Formula  Symmetry  Functional  Magnetisation [T]
(NH4)2V3O8  P4bm  r2SCAN+U+rVV10  0.054